Calculated properties

r2SCAN gives Ca₂PtO₄ [Cmmm] an atomization energy per atom with SOC of 5.17 eV/atom.
r2SCAN gives LaRhGa [Pnma] a gallium 4s occupation number per atom of 1.2, a centroid of the occupied Ga 4s PDOS (E_F = 0) of -6.57 eV, a gallium 4p occupation number per atom of 1.9 and a centroid of the occupied Ga 4p PDOS (E_F = 0) of -2.45 eV.
r2SCAN predicts that TlCuMnTeSe₂ [P2₁/m] has a saturation magnetisation μ_0M_s of 0.25 T and a P(E_F) of 48 %.
r²SCAN+rVV10 shifted to the HSE06 gap gives LiTl2AgSe2 [Ibam] a refractive index extrapolated to infinite wavelength of 3.14, an ε_inf of 9.83, a refractive index at 589 nm of 4.24, a birefringence in the long-wavelength limit of 0.184, a refractive-index anisotropy at 589 nm of 0.373 and a direct optical absorption onset E_onset at 1 μm⁻¹ of 1.92 eV.
r2SCAN predicts that LaMgCu [P6̄2m] has a shear modulus of elasticity of 15.7 GPa, a Young's modulus of 42.6 GPa, a Poisson coefficient of 0.36, a calculated density of 5.25 g cm⁻³, a modulus of hydrostatic compression of 50.0 GPa and a universal anisotropy factor A_U of 1.4.
r²SCAN+rVV10 predicts that Sr₂InAlTe₅ [Cmc2₁] has a nearest-neighbour bond length d(Al–Te) of 2.57 Å, a nearest-neighbour bond length d(In–Te) of 2.80 Å and a nearest-neighbour bond length d(Sr–Te) of 3.33 Å.
HSE06 predicts that FrIrTeO6 [Imma] has a calculated smallest direct band-gap energy E_g,dir of 1.40 eV.
r2SCAN gives luzonite-type InGa₃P₄ a splitting of the top two valence bands of 0.00 eV.
r²SCAN+rVV10 gives Pb₂SeS [R3̄m] an average electron effective mass of 0.18 m0.
r2SCAN predicts that Hf₃Fe₂Ir [P4/mmm] has a bare Drude plasma energy of 4.19 eV, a lowest principal unscreened plasma frequency of 4.06 eV, a first (lowest) plasmon energy of 15.84 eV, an α_s (opaque sample) of 47 %, a T_vis of a 10 nm film of 24 % and a hyperbolic bandwidth of 0.00 eV.
HSE06 predicts that Rb2Y2TeS3 [P3m1] has a calculated energy gap of 1.73 eV.
HSE06 predicts that Nb2Se3S [P-6m2] has a maximum absolute local magnetic moment on Nb (atomic-sphere integration) of 0.59 Bohr magnetons.
HSE06 gives BiCoRhO₆ [P312] a maximum absolute local magnetic moment on Rh (atomic-sphere integration) of 0.67 Bohr magnetons.
r²SCAN+rVV10 gives RbTl2Cu2Br7 [R32] a calculated band gap of the insulating spin channel of 2.81 eV.
r2SCAN gives γ′-Cu₃Al a product of resistivity and electron mean free path along the least favourable axis of 9.04 ×10⁻¹⁶ Ω m².
HSE06 gives Mn2VO4 [Cm] a calculated smallest direct band-gap energy E_g,dir of 1.19 eV.